{"formula": "Bi₂CaO₆", "sg": "P-31m", "xc": "r²SCAN", "contribution of {0001} to the surface area of the equilibrium crystal shape (ECS) [%]": 14.8}
{"formula": "Zn₅Ca", "sg": "P6/mmm", "xc": "r2SCAN+rVV10", "contribution of {0001} to the surface area of the equilibrium crystal shape (ECS) [%]": 6.8}